When Ti3GeO8 (Pmmm) is calculated with PBEsol, the average volume per atom is 10.1 A^3/atom.
We ran HSE06 on Li4H2O2BrCl (Pm, #6) and found that its calculated lowest direct bandgap is 5.165 eV.
We ran PBEsol on Ge7C3 (Imm2, #44) and found that its ΔE_f is 0.54 eV atom⁻¹.
When V3Te2 (I4/mmm) is calculated with HSE06+D3(BJ), the lowest zone-center optical phonon frequency (negative if imaginary) is 41.29 cm⁻¹.
When InGaF6 (R-3) is calculated with LDA, the calculated lowest direct bandgap is 4.583 eV.
We ran r2SCAN on ZnRh2Pt (I4/mmm) and found that its ΔE_f is -0.23 eV atom⁻¹.
We ran BEEF-vdW on NiSn (P6_3/mmc, #194) and found that its lowest zone-center optical phonon frequency (negative if imaginary) is 126.6 cm⁻¹.
We ran rVV10 on PbCdSe2 (P3m1, #156) (remark: without LO-TO splitting) and found that its top zone-centre optical mode is 202 cm⁻¹.
We ran r2SCAN+rVV10 on ScHfN2 (P63/mmc) and found that its DOS within ~0.2 eV of E_F is 0.274 states/eV per atom.
We ran GW (G0W0 from r2SCAN) on ZrSSe (P2_1/m, #11) and found that its calculated lowest direct bandgap is 1.688 eV.
We ran PBEsol on GaAlAs2 (R-3m, #166) and found that its cell length a is 3.747 Å, its cell parameter along the c axis is 18.22 Å, its mass per unit volume is 5.546 g/cm^3 and its average nearest-neighbor distance is 2.631 Å.
When hexagonal delafossite YCuO2 ((0001) biaxial strain, ε = -0.5%) is calculated with r2SCAN, the calculated lowest direct bandgap is 3.026 eV.